{"formula": "CuNO3", "sg": "R-3c", "case": "P substituting for N, 1 in 8", "xc": "PBEsol+D3(BJ)", "remark": "doubtful: it includes the strain energy of another functional's geometry", "substitution energy [eV]": -4.17}
{"formula": "ordered In0.75Ga0.25As", "sg": "Pmm2, No. 25", "case": "point defect Al_In (site 2 of 2), substituted fraction x = 1/12", "xc": "optB88-vdW", "remark": "doubtful: it includes the strain energy of another functional's geometry", "substitution energy [eV]": -0.74}
{"formula": "Cu2SnCl6", "sg": "R3", "case": "O substituting for Cl (site 2 of 2), 1 in 24", "xc": "r2SCAN+rVV10", "substitution energy [eV]": 0.75}
{"formula": "La3AgSnS7 (lanthanum silver tin sulfide)", "sg": "P63, No. 173", "case": "point defect As_S (site 3 of 3), substituted fraction x = 1/28", "xc": "SevenNet-0 (machine-learned potential)", "substitution energy [eV]": 2.00}
{"formula": "Al2MgO4 spinel", "sg": "Fd-3m, No. 227", "case": "point defect Zn_Al, substituted fraction x = 1/16", "xc": "MACE-MPA-0 (machine-learned potential)", "substitution energy [eV]": 4.79}
{"formula": "La3SnO2", "sg": "I4/mmm", "case": "P substituting for O, 1 in 10", "xc": "MACE-MPA-0 (machine-learned potential)", "substitution energy [eV]": 4.56}
{"formula": "Zn6S3Se2Te", "sg": "Cm, No. 8", "case": "point defect Cl_S (site 2 of 3), substituted fraction x = 1/9", "xc": "r2SCAN+D3(BJ)", "substitution energy [eV]": 1.85}
{"formula": "intermetallic AuCu3", "sg": "P63/mmc, No. 194", "case": "point defect Li_Cu, substituted fraction x = 1/18", "xc": "HSE06", "substitution energy [eV]": -0.59}
{"formula": "AgSe2NbO7", "sg": "Cmcm, No. 63", "case": "point defect Ga_Se, substituted fraction x = 1/8", "xc": "HSE06+D3(BJ)", "remark": "doubtful: it includes the strain energy of another functional's geometry", "substitution energy [eV]": -0.60}
{"formula": "intermetallic Ir3RhAl4", "sg": "I4/mmm, No. 139", "case": "point defect Zn_Al, substituted fraction x = 1/16", "xc": "rev-vdW-DF2", "remark": "doubtful: it includes the strain energy of another functional's geometry", "substitution energy [eV]": 0.91}
{"formula": "Li2Sn2Se3 (lithium tin selenide)", "sg": "P-1, No. 2", "case": "point defect Ga_Sn, substituted fraction x = 1/10", "xc": "r2SCAN+rVV10+SOC", "substitution energy [eV]": 0.60}
{"formula": "intermetallic IrRh3", "sg": "Pm-3m, No. 221", "case": "point defect Co_Rh, substituted fraction x = 1/24", "xc": "PBEsol", "substitution energy [eV]": 0.20}
{"formula": "intermetallic Ti3WZn2", "sg": "P4/mmm, No. 123", "case": "point defect Au_Zn, substituted fraction x = 1/8", "xc": "HSE06", "substitution energy [eV]": -0.47}
{"formula": "Ba2TaNbO6 (barium tantalum niobium oxide)", "sg": "Fm-3m, No. 225", "case": "point defect In_Ta, substituted fraction x = 1/4", "xc": "optB88-vdW", "remark": "doubtful: it includes the strain energy of another functional's geometry", "substitution energy [eV]": 3.41}
{"formula": "WC-type HfS", "case": "point defect Se_S, substituted fraction x = 1/18", "xc": "HSE06", "remark": "doubtful: it includes the strain energy of another functional's geometry", "substitution energy [eV]": 0.80}
{"formula": "Ga4BAs5", "sg": "I-4, No. 82", "case": "point defect Ge_As (next to 4 Ga), substituted fraction x = 1/15", "xc": "TM", "remark": "doubtful: it includes the strain energy of another functional's geometry", "substitution energy [eV]": 1.32}
{"formula": "wurtzite-stannite ZnCu2GeS4", "sg": "Pmn21, No. 31", "case": "point defect Ca_Cu, substituted fraction x = 1/8", "xc": "r²SCAN", "substitution energy [eV]": -1.60}
{"formula": "intermetallic Cu2Al3", "sg": "P-3m1, No. 164", "case": "point defect Co_Cu, substituted fraction x = 1/12", "xc": "vdW-DF-C09", "remark": "doubtful: it includes the strain energy of another functional's geometry", "substitution energy [eV]": -1.71}
{"formula": "Sr2HfSnO6", "sg": "P21/c", "case": "Nb substituting for Hf, 1 in 4", "xc": "PBEsol", "substitution energy [eV]": 3.38}
{"formula": "Ru2IrCuAl2", "sg": "P4/mmm", "case": "Au substituting for Ru, 1 in 8", "xc": "BLYP", "remark": "doubtful: it includes the strain energy of another functional's geometry", "substitution energy [eV]": -0.21}
{"formula": "HgAg2GeSe2Te2", "sg": "C2, No. 5", "case": "point defect Cd_Hg, substituted fraction x = 1/4", "xc": "r2SCAN+D3(BJ)", "remark": "doubtful: it includes the strain energy of another functional's geometry", "substitution energy [eV]": -0.77}
{"formula": "MnNiF6 (manganese nickel fluoride)", "sg": "R-3, No. 148", "case": "point defect Ti_Mn, substituted fraction x = 1/4", "xc": "optB88-vdW", "substitution energy [eV]": -5.44}
{"formula": "Mg2Si", "sg": "Pnma", "case": "Pb substituting for Mg (12-fold site), 1 in 16", "xc": "r2SCAN+SOC", "remark": "doubtful: it includes the strain energy of another functional's geometry", "substitution energy [eV]": 1.48}
{"formula": "Pd5Sn7", "sg": "I4mm", "case": "In substituting for Sn (site 2 of 3), 1 in 21", "xc": "r2SCAN+D3(BJ)", "remark": "doubtful: it includes the strain energy of another functional's geometry", "substitution energy [eV]": -0.36}